Calculated properties

crystal; symmetry; method; n(In 5p) per atom summed over filled states; occupied In 5p band center relative to the valence band maximum [eV]; n(C 2p) per atom summed over filled states; occupied C 2p band center relative to the valence band maximum [eV]; n(Se 4p) per atom summed over filled states; occupied Se 4p band center relative to the valence band maximum [eV]
monoclinic C6H16In2N2Se5; C2/c; r²SCAN+rVV10; 1.4; -3.74; 3.0; -5.59; 4.6; -1.51